According to PBEsol, a neutral Mn interstitial in orthorhombic Mn3 Rb2 Se4 in Ibam (36 atoms/cell) (remark: not the ground state) has a net magnetic moment of the simulation cell (spin only) of 62.99 μB and a largest atomic spin magnetic moment of 4.329 μB.
According to r²SCAN, a vanadium-for-Zr substitution in ferroelectric orthorhombic ZrO2 (site fraction 1/16) has a net magnetic moment of the simulation cell (spin only) of 1 μB and a largest atomic spin magnetic moment of 0.824 μB.
According to HISS, a Sb-for-Te substitution (site 1 of 4) in trigonal Mo1 Se2 Ta1 Te2 in P3m1 (site fraction 1/12) (remark: doubtful) has a net magnetic moment of the simulation cell (spin only) of 6.517 μB and a largest atomic spin magnetic moment of 0.635 μB.
According to r²SCAN+D3(BJ), a Pb-for-In substitution (site 1 of 4) in rhombohedral In4 S1 Se3 in R3m (site fraction 1/16) (remark: doubtful: the moment doesn't fit the electron count, so bands are partly filled on this k-mesh) has a net magnetic moment of the simulation cell (spin only) of 0.766 μB and a largest atomic spin magnetic moment of 0.115 μB.